Computed values

HSE06+D3(BJ) gives an O_i^0 center in TaNb2WSe8 (#25) (vs. pure elements, 24 atoms/cell) (remark: doubtful: it includes the strain energy of another functional's geometry) a defect formation enthalpy ΔHf of -1.5 eV.
EAM (force field) predicts that the (101) face of Zr4PdAg (#123) (film 12.6 angstroms in thickness) has a surface formation energy of 1.6 J m⁻².
GGA-PBEsol predicts that a Vac_Ru^0 center in RuPt (#129) (36-atom host supercell) has a density of electronic states g(E) within roughly 0.4 eV on either side of the Fermi level of 1.012 states/eV per atom.
PET-OMat-S (machine-learned potential) gives La6IrCo (#148) an atomic volume of 34 Å^3/atom.
GGA-PBEsol predicts that a W_Mo center in MoNi5 (#216) (sublattice concentration 1/4) has a ΔE_sub of -0.1 eV.
HSE06 hybrid DFT gives a Sb_Hg center in Cd5HgSeTe5 (#156) (sublattice concentration 1/4) (remark: doubtful: a missing or small moment may come from starting with too little spin, or none) a computed max. energy gap near EF of 0.676 eV, a computed occupied-unoccupied gap of 0.000 eV, a net spin magnetic moment per cell of 0.000 Bohr magnetons and a largest atomic spin magnetic moment of 0.000 Bohr magnetons.
r2SCAN meta-GGA gives the (100) surface of HfCoSi (I4/mmm) (9.2 Å film) a computed energy band gap of 0.0 eV.
GGA-PBEsol gives the (010) surface of Ba2N2F (C2/c) (4.1 Å film) a density of electronic states g(E) within roughly 0.2 eV on either side of the Fermi level of 0.516 states/eV per atom.
TM gives a Ge_C center in alpha-Ti3C2Si (sublattice concentration 1/16) (remark: doubtful: it includes the strain energy of another functional's geometry) a ΔE_sub of 3.9 eV.
HISS predicts that Mn2GeBr6 (#12) (remark: doubtful: differences from other cells or methods may come from unequal k-meshes, smearings or other settings) has a harmonic mean of the directional hole effective masses of 1.026 m0.
PBEsol+SOC predicts that the (10-10) face of FeAl6Si2 (#189) (film 5.8 angstroms in thickness) has a density of electronic states g(E) within roughly 0.2 eV on either side of the Fermi level of 0.497 states/eV per atom, a largest atomic spin magnetic moment of 0.510 Bohr magnetons and a largest single-atom μ_orb (magnitude) of 0.017 Bohr magnetons.
GGA-PBEsol predicts that K2Sr2STe2 (Immm) has a formation energy from the elements of -1.4 eV atom⁻¹.
GGA-PBEsol gives the (100) face of Mg4AgCu (#97) (film 6.5 angstroms in thickness) an E_vac − EF of 3.3 eV.
r2SCAN meta-GGA predicts that Ga5AlN3Sb3 (Cm) has a formation energy from the elements of -0.1 eV atom⁻¹.
HSE06 hybrid DFT predicts that Li2ClBr (#122) has a computed max. energy gap near EF of 6.566 eV and a computed occupied-unoccupied gap of 6.566 eV.
WC gives a Vac_Re^0 center in Sr2CoReO6 (#14) (vs. pure elements, 40 atoms/cell) (remark: not the ground state; doubtful: it includes the strain energy of another functional's geometry) a defect formation enthalpy ΔHf of 5.1 eV.